Task: estimate the optB88-vdW result for a neutral Se vacancy (site 2 of 4) in TaMo3Se4Te4 (P1) (24-atom cell, from the pure elements) (remark: doubtful: it includes the strain energy of another functional's geometry).
Answer: formation energy 2.58 eV

Q: What does vdW-DF3-opt1 give for a neutral Nb monovacancy (V_{Nb}) (site 2 of 3) in Nb5Ge (Cmmm) (24-atom simulation cell, Ge-rich chemical potentials) (remark: doubtful: it includes the strain energy of another functional's geometry)?
A: The formation energy is 2.79 eV.

Q: What does r2SCAN+rVV10 give for a neutral C monovacancy (V_{C}) in CoLaC (P42/mmc) (supercell size: 24 atoms, reference: pure elements)?
A: The formation energy is 1.00 eV.

Q: What does r2SCAN give for neutral S on the Se site (S_{Se}) in NaSeAsS (Cc) (supercell size: 32 atoms, reference: pure elements)?
A: The formation energy is -0.10 eV.

Task: estimate the PBEsol result for neutral Al on the Sb site (Al_{Sb}) (site 4 of 6) in AlIn6PSb6 (P1) (supercell size: 28 atoms, reference: pure elements) (remark: doubtful).
Answer: formation energy 1.82 eV

Task: estimate the optB86b-vdW result for neutral Si on the Ge site (Si_{Ge}) (site 1 of 2) in ordered Ge0.75Si0.25O2 (C2) (supercell size: 24 atoms, reference: pure elements) (remark: doubtful: it includes the strain energy of another functional's geometry).
Answer: formation energy -3.44 eV

Task: estimate the PBEsol result for a neutral Ta monovacancy (V_{Ta}) in TaSiC2 (R3m) (supercell size: 28 atoms, reference: pure elements).
Answer: formation energy 3.78 eV

Task: estimate the r2SCAN+SOC result for a neutral Be monovacancy (V_{Be}) (12-fold site) in Zr2Be17 (R-3m) (38-atom simulation cell, Be-rich chemical potentials).
Answer: formation energy 2.11 eV

Q: What does BEEF-vdW give for a neutral Mg self-interstitial (Mg_{i}) in Ni4MgCa2Sb3 (P-4m2) (supercell size: 30 atoms, reference: pure elements) (remark: doubtful: it includes the strain energy of another functional's geometry)?
A: The formation energy is 2.55 eV.

Task: estimate the r2SCAN+rVV10 result for a neutral As monovacancy (V_{As}) (site 3 of 4) in BeAs2 (P21/c) (48-atom simulation cell, As-rich chemical potentials) (remark: doubtful: it includes the strain energy of another functional's geometry).
Answer: formation energy 2.91 eV

Q: What does PBEsol give for a neutral Au monovacancy (V_{Au}) in Zn6Au3Ca2 (P31m) (supercell size: 33 atoms, reference: pure elements)?
A: The formation energy is 1.46 eV.

Task: estimate the SevenNet-l3i5 (machine-learned potential) result for a neutral Cu monovacancy (V_{Cu}) in Al4CuCo2Ru (R-3m) (supercell size: 32 atoms, reference: pure elements).
Answer: formation energy 0.09 eV

Q: What does HSE06 give for a neutral H interstitial in BeZnTe2 (P-4m2) (32-atom cell, from the pure elements) (remark: doubtful: it includes the strain energy of another functional's geometry)?
A: The formation energy is 1.85 eV.

Q: What does PBEsol give for neutral Si on the Au site (Si_{Au}) in AuIr3Y2Si4 (C222) (supercell size: 40 atoms, reference: pure elements)?
A: The formation energy is 0.19 eV.

Task: estimate the TM result for a neutral Zr self-interstitial (Zr_{i}) in NbZr4N4 (I4/m) (supercell size: 36 atoms, reference: pure elements) (remark: doubtful: it includes the strain energy of another functional's geometry).
Answer: formation energy 8.35 eV

Task: estimate the PET-MAD-S 1.6 (machine-learned potential) result for a neutral Ta monovacancy (V_{Ta}) in SnTa2HfSe8 (P2/m) (supercell size: 36 atoms, reference: pure elements) (remark: doubtful: it includes the strain energy of another functional's geometry).
Answer: formation energy 3.43 eV